First-principles data

La9In3N2 [P-3m1] / mBEEF / density of states within about 0.4 eV of the Fermi level: 0.832 states/eV per atom
Ag2 Au1 [Fddd], copper dopant on a gold site, 1 of 8 replaced / r2SCAN+SOC / density of states within about 0.4 eV of the Fermi level: 0.279 states/eV per atom
cubic BaNbO3 / r2SCAN+D3(BJ)-ATM+SOC / density of states within about 0.4 eV of the Fermi level: 0.252 states/eV per atom
L12 Pt3Al, tin dopant on a platinum site, 1 of 24 replaced / HSE06 / density of states within about 0.4 eV of the Fermi level: 0.344 states/eV per atom
Fe5 Si3 [I4/mcm], gallium dopant on a silicon site (next to 8 Fe and 2 Si), 1 of 12 replaced / PBEsol / density of states within about 0.4 eV of the Fermi level: 0.870 states/eV per atom / spin polarisation near the Fermi level: -33.51 % / net spin moment of the cell: 30.94 μB / largest spin moment on one atom: 1.867 μB
TiAl3 [I4/mmm] / AM05 / density of states within about 0.4 eV of the Fermi level: 0.386 states/eV per atom
CoCuAl3 [R3m], Ga substituting for Al (next to 3 Co), 1 in 21 / HSE12 / density of states within about 0.4 eV of the Fermi level: 0.267 states/eV per atom / spin polarisation near the Fermi level: -15.86 % / net spin moment of the cell: 13.33 μB / largest spin moment on one atom: 1.923 μB
Al4 Ni2 Pt1 Ru1 [P4/mmm], neutral platinum on the aluminum site, supercell size: 32 atoms / BEEF-vdW / density of states within about 0.4 eV of the Fermi level: 0.384 states/eV per atom
O11 Sr4 Ti4 [Pmm2], neutral oxygen vacancy defect (site 5 of 5), supercell size: 38 atoms / HSE06 / density of states within about 0.4 eV of the Fermi level: 0.165 states/eV per atom / spin polarisation near the Fermi level: 51.93 % / largest spin moment on one atom: 0.374 μB
Sn2GeSi11 [P1], As substituting for Sn (next to 2 Si and 2 Sn), 1 in 4 / r2SCAN / density of states within about 0.4 eV of the Fermi level: 0.180 states/eV per atom
Pt2 S1 Se3 Te4 Ti2 [P1] / rev-vdW-DF2 (remark: doubtful: it relaxed to a cell whose proportions differ from the given one's by over 8%) / density of states within about 0.4 eV of the Fermi level: 0.302 states/eV per atom / energy of mixing from TiPtSe2Te2 and TiPtS2Te2 in the Cm structure: -4.888 meV/atom
Zr3PdAu2Zn3 [P-62m], neutral Zn interstitial, 27-atom cell / HSE06 / density of states within about 0.4 eV of the Fermi level: 0.494 states/eV per atom
Co1 Ni1 Si2 Yb1 [F222] / PBEsol (remark: doubtful) / density of states within about 0.4 eV of the Fermi level: 2.363 states/eV per atom
Ir2 Si1 [Pnma], cobalt dopant on an iridium site (site 1 of 2), 1 of 16 replaced / MS0 / density of states within about 0.4 eV of the Fermi level: 0.475 states/eV per atom
Pd5Au2Zn2 [C2/m], neutral Zn vacancy, 36-atom cell / r2SCAN+SOC / density of states within about 0.4 eV of the Fermi level: 0.545 states/eV per atom
Mg2HfFeRh4 [P4/mmm] / PBEsol / density of states within about 0.4 eV of the Fermi level: 0.368 states/eV per atom / spin polarisation near the Fermi level: -5.76 % / largest spin moment on one atom: 3.154 μB
MgHf4TiNi6 [Imm2] / PBEsol / density of states within about 0.4 eV of the Fermi level: 0.791 states/eV per atom / energy of mixing from MgTi5Ni6 and MgHf5Ni6 in the Immm structure: -2.427 meV/atom
1T-VS2, tungsten dopant on a vanadium site, 1 of 9 replaced / HSE06+D3(BJ) / density of states within about 0.4 eV of the Fermi level: 0.292 states/eV per atom / spin polarisation near the Fermi level: 55.71 % / net spin moment of the cell: 6.008 μB / largest spin moment on one atom: 1.211 μB
Ag3 Al4 Zn4 [P-1] / r2SCAN+SOC / density of states within about 0.4 eV of the Fermi level: 0.287 states/eV per atom
Co1 Si1 Y1 [P4/nmm], neutral silicon on the cobalt site, supercell size: 24 atoms / HSE06 / density of states within about 0.4 eV of the Fermi level: 0.374 states/eV per atom / spin polarisation near the Fermi level: 8.43 % / net spin moment of the cell: 12.74 μB / largest spin moment on one atom: 1.608 μB
Sr3Fe2GaO9 [P-3m1], neutral Sr vacancy (site 1 of 2), 45-atom cell / HSE06 / density of states within about 0.4 eV of the Fermi level: 0.113 states/eV per atom / spin polarisation near the Fermi level: 25.28 % / net spin moment of the cell: 19 μB / largest spin moment on one atom: 3.112 μB
cubic Laves phase PuPt2, neutral plutonium on the platinum site, supercell size: 24 atoms / r2SCAN / density of states within about 0.4 eV of the Fermi level: 1.218 states/eV per atom / spin polarisation near the Fermi level: 65.61 % / net spin moment of the cell: 48.46 μB / largest spin moment on one atom: 5.289 μB
Ge1 Ni2 Pt4 Si2 [Pm], arsenic dopant on a silicon site (site 2 of 2), 1 of 8 replaced / PBEsol / density of states within about 0.4 eV of the Fermi level: 0.230 states/eV per atom
Cu4 Ga6 Y1 [P-6m2], germanium dopant on a gallium site (12-fold site), 1 of 18 replaced / r2SCAN / density of states within about 0.4 eV of the Fermi level: 0.301 states/eV per atom
NbW3Si8 [P4/mmm], neutral W vacancy (site 2 of 2), 48-atom cell / LDA / density of states within about 0.4 eV of the Fermi level: 0.238 states/eV per atom
C1 O3 Zr8 [C2/m], neutral zirconium vacancy defect (site 2 of 3), supercell size: 36 atoms / HSE06 / density of states within about 0.4 eV of the Fermi level: 0.416 states/eV per atom
NiCu2Al4 [I4/mmm], neutral Al-on-Ni antisite, 28-atom cell / HSE06 / density of states within about 0.4 eV of the Fermi level: 0.209 states/eV per atom
LaZn5Ga7 [C2] / LDA (remark: doubtful) / density of states within about 0.4 eV of the Fermi level: 0.351 states/eV per atom
C2 Zr3 [R-3m] / HISS / density of states within about 0.4 eV of the Fermi level: 0.405 states/eV per atom
C4 Mo1 Ta4 V1 [P-1], tungsten dopant on a tantalum site (site 2 of 2), 1 of 12 replaced / N12 (remark: doubtful: the cells may differ in a second way, such as a distortion that only some of them made, so their differences needn't come from the stated change) / density of states within about 0.4 eV of the Fermi level: 0.566 states/eV per atom
Ag6 Au8 Pt1 [R-3], neutral platinum on the gold site (next to 5 Ag, 7 Au and 1 Pt), supercell size: 30 atoms / vdW-DF2 / density of states within about 0.4 eV of the Fermi level: 0.288 states/eV per atom
Nb1 Ru6 Ta2 Ti3 [Fmm2], vanadium dopant on a titanium site (site 3 of 3), 1 of 6 replaced / mBEEF / density of states within about 0.4 eV of the Fermi level: 0.960 states/eV per atom / spin polarisation near the Fermi level: 13.27 % / net spin moment of the cell: 2.746 μB / largest spin moment on one atom: 2.004 μB